Computed values

crystal & space group & system & functional & result \\
\hline
Zn2SSe & P3m1, #156 & uniaxially strained by +2% along [11-20] & PBE & E_strained − E_unstrained 1.965 meV per atom; uniaxial tensile stress (negative in compression) 1.507 GPa \\
CuAu-ordered Ga2PAs & P-4m2 & +1% uniaxial strain along [001], other dimensions held & PBEsol & E_strained − E_unstrained 0.675 meV per atom; uniaxial tensile stress (negative in compression) 1.198 GPa \\
cotunnite HfO2 & Pnma & -1% biaxial strain in the (010) plane & PBE & E_strained − E_unstrained 3.238 meV per atom; average in-plane stress (σxx + σyy)/2 (tensile > 0) -4.922 GPa \\
Pb10S9Se & C2/m, #12 & +4.5% [001] uniaxial strain, lateral dimensions fixed & PBEsol & E_strained − E_unstrained 14.98 meV per atom; uniaxial tensile stress (negative in compression) 4.014 GPa \\
FePt2Ni & Cmmm, #65 & under biaxial strain of +2% in the (001) plane & EAM (force field) & E_strained − E_unstrained 8.370 meV per atom; average in-plane stress (σxx + σyy)/2 (tensile > 0) 5.327 GPa \\
Ga4P2AsSb & I-4, #82 & under biaxial strain of +1.6% in the (110) plane & GFN1-xTB (tight binding) & E_strained − E_unstrained 4.660 meV per atom; average in-plane stress (σxx + σyy)/2 (tensile > 0) 1.897 GPa \\
Ge2SiN4 & Imma & +1.8% shear strain between [001] and [100] & MACE-MPA-0 (machine-learned potential) & E_strained − E_unstrained 2.185 meV per atom; shearing stress (τ) 4.080 GPa \\
GeGa2Te4 & R3m, #160 & (0001) plane strained biaxially by +1.6%, remaining dimensions unchanged & LDA & E_strained − E_unstrained 5.496 meV per atom; average in-plane stress (σxx + σyy)/2 (tensile > 0) 1.970 GPa \\